crystal	symmetry	case	method	remark	result
Co(acac)2 adsorbed on Al/Co-terminated CoAl(110)	-	acac: acetylacetonate	RPBE//rev-vdW-DF2	the same calculation in rev-vdW-DF2 missed its lab check	energy of adsorption (negative = exothermic) 0.62 eV; formation energy w.r.t. Co(s) + CH4(g) + H2O(g) + H2(g) 13.68 eV
low-density a-InGaZnO4 model with ρ = 5.53 g·cm⁻³	-	O atom (bonded to 2 In and 1 Ga; 3.81 Å from the defect) at an O vacancy (charge 0; the missing O was bonded to 2 In and 1 Ga; nearest metals Ga at 1.8 Å, In at 1.8 Å, In at 2.7 Å, Ga at 2.9 Å and Zn at 3.3 Å)	HSE06 on r²SCAN geometries	such values missed their lab check; a learned potential made the glass	C_Q(¹⁷O) 5.53 MHz
Si(100)-(2×1) with every dimer capped by one OH and one H, the OH groups aligned on one side of the row	-	O atom (bonded to Mo; one of 2 alike) of intact adsorbed MoO2Cl2, coverage 0.85 per nm²	r²SCAN+rVV10	at best metastable, as a reacted form is lower	length of the O–Mo bond 1.69 Å; vertical distance above the highest heavy atom of the adsorbate-free surface -0.5 Å
surface reaction Al(CH3CH(CH2)CH3)2Cl(ads) → Al(CH3CH(CH2)CH3)Cl(ads) + CH3CH(CH2)CH3(ads) on Al3Sc(111) with mixed Al/Sc termination	-	-	r²SCAN+rVV10//rev-vdW-DF2	this method puts whole depositions too far uphill	energy of reaction with all species adsorbed separately -0.10 eV
NiAl	Pm-3m, #221	free-standing 0.74 nm thick (111) film, 9 atomic layers, both faces Al-terminated, with 7.1 H atoms/nm² adsorbed in an ordered layer on the top face	DFT-r2SCAN	-	relaxed interlayer distance between layers 1 and 2 from the top 0.617 Å; relaxed interlayer distance between layers 2 and 3 from the top 0.942 Å; relaxed interlayer distance between layers 3 and 4 from the top 0.821 Å
the gas-phase dissociation ZrEtCl3⁻ → ZrCl3⁻ + C2H5	-	-	ωB97M-V//ωB97X-D3(BJ)	not checked against measurements; a ground state's spin is unsure	E_diss at 0 K 2.62 eV
Al_Hf–V_O pair at the 180° domain wall lying in the (010) plane of the polar o-phase (Pca2₁) of HfO2	-	with the tetragonal pattern reversed and the polar layers in register, which is locally Pbca, charge +1, defect at (0, 0, 0) and (0.25, -0.25, -0.25) of the non-polar parent's cell, 3-fold O site, one defect per 53 Å² of wall, wall moving with oxygen staying in its cation tetrahedron	r²SCAN+rVV10	not checked against measurements; uncorrected for its images' field, which can attract the wall	E_b (wall step through the defect, easier direction) 0.946 eV; harder-direction activation barrier for a domain-wall step across the defect 1.164 eV; overall DW propagation barrier across the defect site (easier direction) 2.124 eV; overall migration barrier of the domain wall past the defect in the harder direction 2.453 eV
amorphous SiBCN with 8 at.% H (Si28B24N54C8H10 model)	-	reaction Si-N + NH3 → Si-NH2 + H-N of one molecule with one Si-N bond, at one 1.75 Å bond picked as typical, with the attacked Si bonded to 4 N, and the leaving N to 3 Si at angles of 99° and 125° to the bond	r²SCAN on r²SCAN+rVV10 geometries	the same calculation in r2SCAN+rVV10 missed its lab check on reaction energies; the glass is a bond-switching model; this glass's gap and easiest reactions may be those of defects; the attacked bond doesn't fully break; the search may have missed a lower form	ΔE_r with respect to the isolated gas molecule and the empty glass host (exothermic if < 0) 4.04 eV
the reaction OH* → H* + O* on Ir(111)	-	-	harmonic transition-state theory on rev-vdW-DF2	this method missed its lab check on barriers	base-10 logarithm of the forward reaction rate constant in s⁻¹ at 200 °C 4.7; base-10 logarithm of the forward reaction rate constant in s⁻¹ at 300 °C 6.2; base-10 logarithm of the forward reaction rate constant in s⁻¹ at 400 °C 7.2; log10 of the reverse rate coefficient in s⁻¹ per surface site at 300 °C, for unit coverages of the reacting species 3.1
SnO2 (P42/mnm) heavily doped with Sb to 1.1×10²¹ cm⁻³ (4.17% substitution of Sn)	-	periodic array of neutral dopants, at the undoped r2SCAN lattice, no spin-orbit coupling	TASK on r²SCAN geometries	the same calculation in HSE06 missed its lab check	optical effective mass of electrons m*_opt 0.410 mₑ; bare plasma frequency ω_p 1.97 eV
TaSi2	P6222	interstitial P	DFT-r2SCAN	-	defect relaxation volume (243-site supercell) 16.1 Å3; nearest defect atom–Si distance 2.22 Å; Bader charge on the P point-defect atom -2.20 e
monoclinic Ga2O3	-	Li atom occupying a Ga lattice site, on the Ga site with 4 O neighbours at a mean 1.84 Å, net spin 1 μB at charge -1 and 0 μB at charge -2, in a metastable form at charge -2	DFT-HSE06	the host also self-traps holes; such energies were too low in their lab check	vertical photoluminescence energy for hole capture at charge -2 0.75 eV; vertical photoionization energy for hole emission from charge state -1 3.17 eV
amorphous indium gallium zinc oxide with an atomic ratio of In:Ga:Zn = 1:2:1	-	O atom (neighbours Ga at 1.85 Å (which has 3 O), Ga at 1.86 Å (4 O), Zn at 1.99 Å (4 O); 2.88 Å from the defect) at an O vacancy (charge +1; the missing O was bonded to 1 In, 2 Ga and 1 Zn; nearest metals Ga at 1.8 Å, In at 2.4 Å, Ga at 2.4 Å, Zn at 2.4 Å and Ga at 3.5 Å)	DFT-r2SCAN	a learned potential made the glass; this form is never the stable one in HSE06	s-orbital spin population in the atom's PAW sphere 0.005 electrons; l = 1 projected spin population in the atom's PAW augmentation sphere 0.064 electrons
bare cubic TaN(100), distorted	-	Hf atom (bonded to 3 N and 5 C, and to N of the surface) of intact adsorbed HfCp(NMe2)3, coverage 0.65 per nm²	r²SCAN+rVV10	the thin slab distorts; the surface is metastable, as it has a lower form; a bond of the surface opens	minimum bond distance r_min(Hf–N) 2.23 Å; largest bonded Hf–N distance 2.40 Å; minimum bond distance r_min(Hf–C) 2.58 Å; largest bonded Hf–C distance 2.70 Å; Hf–N bond length to the surface 2.06 Å; vertical distance above the highest heavy atom of the adsorbate-free surface 2.1 Å
gas-phase dissociation CuCp(NMe3) → CuCp + NMe3	-	-	B2GP-PLYP-D3(BJ)//ωB97X-D3(BJ)	not checked against measurements	BDE(0 K) 1.67 eV
B20 PtAl	P213	r2SCAN structure	r²SCAN + Boltzmann transport with a constant mean free path	this method missed its lab check	ordinary R_H at 295 K (low-field limit, negative if electron-like) 15.1 ×10⁻¹⁰ m³/C
the gas-phase reaction Pd(dmae)2 → Pd(dmae) + dmae	-	dmae: 2-dimethylaminoethoxo	PBE0-D3(BJ)	not checked against measurements	BDE at 298 K 375.3 kJ mol⁻¹; entropy of reaction, ΔS_rxn (T = 298 K, P = 1 bar) 249 J/(mol K)
4H-SiC	-	Ni atom occupying a Si lattice site, on the hexagonal site of Si, net spin 3 μB at charge -1 and 2 μB at charge -2	DFT-HSE06	such barriers missed their lab check, and real ones can be far lower	E_b (Marcus), electron capture, q = -1 0.27 eV
alpha-quartz SiO2	-	As atom occupying a Si lattice site adjacent to a N atom occupying an O lattice site, charge -1, spin 1/2, about C1 symmetry, nucleus: O with 2 Si at 1.60 to 1.61 Å, 4.4 Å from the atom with the most spin	r²SCAN on HSE06 geometries	this charge is never the stable one; in a test radical the isotropic part was over 25% off the all-electron value	¹⁷O isotropic hyperfine coupling constant -10.1 MHz; ¹⁷O axial hyperfine parameter b with A∥ = a + 2b -1.05 MHz
gas-phase reaction NbF5(OMe2) → NbF5 + Me2O	-	-	a collision-limit estimate on r²SCAN-D4//PBE0-D3(BJ)	not checked against measurements	log10(k∞,max/s⁻¹) at 200 °C 7.6; log10(k∞,max/s⁻¹) at 300 °C 9.4; log10(k∞,max/s⁻¹) at 400 °C 10.5
bare ruthenium(0001)	-	reaction EtOH → C2H5O* + H* (by C-H scission; EtOH = ethanol), 1.01 nm² cell, gas at 10 Pa	transition-state theory on optB88-vdW//r²SCAN+rVV10	r2SCAN+rVV10 missed its lab check on sticking probabilities	Arrhenius activation energy E_a with the adsorbed state as initial state, T = 250 °C 0.57 eV; decadic logarithm of the rate coefficient in s⁻¹ for reaction out of the adsorbed state at 250 °C 6.5; log10 of the backward rate constant (s⁻¹) at 250 °C 6.2; log10 of the probability of reaction per gas-surface collision at 250 °C -2.5
interstitial C at the asymmetric 35.4° grain boundary (1 -4 1)/(-11 -4 5) (Σ27) in fcc Rh	-	site ranked 92 of 129 from the most stable by a learned potential, 1.09 solute atoms per nm²	RPBE	not checked against measurements	ΔE_seg (reference: solute at its most stable site in bulk Rh, negative = favourable) 0.29 eV
Be-doped rock-salt MgO (5 Be replacing Mg in 16 formula units)	-	lowest arrangement found, stress-free, space group P1, pseudocubic axes a ≤ b ≤ c	DFT-PBEsol	the same calculation in PBEsol on the r2SCAN+rVV10 structure missed its lab check; the rock-salt cell is probably only metastable	a-axis high-frequency permittivity ε_∞ 3.18; ε_∞ along b 3.18; high-frequency dielectric constant along c 3.17
decomposition of chemisorbed or physisorbed CHCCHCC to surface-bound CCCHCC and H on Al/Rh-terminated RhAl(110)	-	-	r²SCAN+rVV10//rev-vdW-DF2	the same calculation in rev-vdW-DF2 missed its lab check	activation energy from the adsorbed reactant 1.08 eV